Measurements on unstrained BeTe (zinc blende, F-43m) find a smallest direct gap of 4.1 eV (300 K, optical reflection). Within MGGAC, BeTe (F-43m) (+4.5% shear strain between [110] and [001]) is found to have a calculated direct band gap of 4.175 eV. Within HSE06, AgMgNaS4Sn (I-4, no. 82) (uniaxial strain ∥ [001]: +0.8%) is found to have a calculated direct band gap of 2.592 eV. Within HSE06, GeO2Sn (P4/nmm, no. 129) (uniaxial strain ∥ [100]: -1%) is found to have a calculated direct band gap of 2.659 eV. bismuth antimonate (BiSbO4) (Cmc2_1, no. 36) was studied in DD-r2SCANH, where its calculated direct band gap equals 5.037 eV. AgC2K (P4/mmm, no. 123) was studied in PBE0, where its calculated direct band gap equals 4.336 eV. SiHF3 (Cmc21) (at 6 GPa) was studied in rVV10, where its calculated direct band gap equals 8.115 eV. Experimentally, Ga0.6In0.4As (alloy, F-43m) has a band gap of 0.9 eV (polycrystal, direct, n-type, extrapolated to 0 K, optical absorption). As5Ga3In2 (I-4m2, no. 119) was studied in r2SCANh, where its calculated direct band gap equals 0.929 eV. Within HSE06, K2NaNbO4 (I-4, no. 82) is found to have a calculated direct band gap of 5.507 eV.